Within ωB97M-V//ωB97X-D3(BJ), the gas-phase dissociation c-C5H10 → C5H9 (SMILES [CH]1CCCC1) + H (parent molecule: cyclopentane) (remark: not checked against measurements) is found to have a bond dissociation energy at 0 K of 4.05 eV.

Within PBE0-D3(BJ)//ωB97X-D3(BJ), the gas-phase dissociation Mg(NH2)(OtBu) → Mg(NH2) + OtBu (remark: not checked against measurements) is found to have a bond dissociation energy at 0 K of 3.92 eV.